DFT results

| formula | space group | system | theory | electron work function [eV] |
|---|---|---|---|---|
| Ti$_{2}$CoSi$_{2}$ | P4/mbm | (100) facet, 5.9 Å slab | r²SCAN | 4.15 |
| Mg2CoSn | P63/mmc | (0001) surface, 8.6 Å film | GGA-PBEsol | 3.06 |